CuIrBeLi(110) surface (space group F-43m), film thickness 9.8 Å / LDA (VWN) (remark: doubtful: it includes the strain energy of another functional's geometry) / surface formation energy 1.79 J/m2
ordered In0.4Ga0.4Al0.2As(11-20) surface (space group R3m), film thickness 8.4 Å / PBE / surface formation energy 0.47 J/m2
NaCuSe (space group P4/nmm), (100) surface, 8.1 Å film / SevenNet-l3i5 (machine-learned potential) / surface formation energy 0.29 J/m2
CuCo2(001) surface (space group P2/m), film thickness 12.1 Å / rev-vdW-DF2 (remark: doubtful: it includes the strain energy of another functional's geometry) / surface formation energy 1.94 J/m2